| formula | space group | system | method | remark | e²qQ/h of ²⁷Al [MHz] | asymmetry of the EFG tensor | N↑ − N↓ in the atom's Voronoi cell [electrons] | N_s↑ − N_s↓ in the atom's PAW sphere [electrons] | integrated p spin density inside the atomic PAW sphere [electrons] | d-projected spin magnetization within the atom's PAW sphere [electrons] |
|---|---|---|---|---|---|---|---|---|---|---|
| wurtzite AlN | No. 186 | pair made of Al-site Zn and Al-site Mg (Zn_Al–Mg_Al), charge 0, spin 1, about Cs symmetry, nucleus: Al with 4 N at 1.88 to 1.93 Å, 4.94 Å from the atom with the most spin | HSE06 | - | 6.35 | 0.03 | 0.000 | -0.002 | -0.003 | 0.004 |
| sapphire (Al₂O₃) | - | pair made of Al-site Si and Al-site Ge (Si_Al–Ge_Al), charge +1, spin 1/2, about C1 symmetry, nucleus: Al with 6 O at 1.84 to 2.00 Å, 3.43 Å from the atom with the most spin | HSE06 | this charge is never the stable one | -3.43 | 0.77 | 0.003 | 0.001 | 0.001 | 0.001 |